First-principles data

1. VMn2Tl in Fm-3m, on the lattice of VMn2Al: MACE-MPA-0 (machine-learned potential) bulk modulus B0 320 GPa